KBeScS3 (Cmcm)
functional: DFT (r2SCAN)
conduction-band effective mass: 0.85 m_0

CuCrZrS4 (P2/m)
functional: r²SCAN shifted to the HSE06 gap
calculated onset–gap separation (E_onset − E_gap): 0.04 eV
threshold energy for direct absorption of 10 per micrometer: 1.68 eV
direct contribution to the absorption coefficient at 589 nm: 31 per μm
ideal solar cell efficiency for a 0.5 μm thick absorber with direct absorption only: 28.0 %

ScPoBr (Pmmn, no. 59)
functional: r²SCAN+rVV10
main component Vzz of the EFG tensor at Br: -12.3 ×10²¹ V/m²
Br-site field-gradient asymmetry parameter: 0.34
magnitude of e²qQ/h at the Br site: 91.9 MHz
highest nuclear quadrupole resonance frequency of bromine: 46.9 MHz

CrAmTeO6 (P-31c)
functional: r²SCAN+U
energy above the ground-state hull: 0.0 meV per atom
ρ_calc: 7.38 g/cc
formation energy E_f calculated with spin–orbit coupling (SOC): -2.224 eV per atom